* rhombohedral LAO, defect pair of the H interstitial and an Al vacancy: HSE06 hybrid DFT (remark: a level of v_Al–H_i may be missing; shallow levels aren't counted) lowest stable charge -2 e
* cubic diamond (carbon), defect pair of a substitutional Ge dopant and a substitutional As dopant: HSE06 hybrid DFT (remark: As_C–Ge_C(-1) is lower with its parts further apart; shallow levels aren't counted) lowest stable charge -1 e
* beta-gallium(III) oxide, defect pair of an O vacancy and a Sn-on-Ga substitution: HSE06 hybrid DFT (remark: shallow levels aren't counted) lowest stable charge 1 e
* α-quartz GeO2 (space group P3121), F on O's site next to P on Ge's site: HSE06 hybrid DFT (remark: F_O–P_Ge(0) has rearranged away from the named sites; shallow levels aren't counted) lowest stable charge 0 e